We ran HSE06 on the (11$\bar{2}$0) facet of niobium palladium sulfide (Nb$_{3}$PdS$_{6}$) in R$\bar{3}$ (slab thickness = 8.7 Å) and found that its calculated bandgap is 0.00 eV.

When the (11$\bar{2}$0) facet of Nb$_{4}$InB$_{2}$P in P$\bar{6}$m2 (slab thickness = 6.5 Å) is calculated with r2SCAN, the density of states within about 0.2 eV of the Fermi energy is 0.439 states/eV per atom.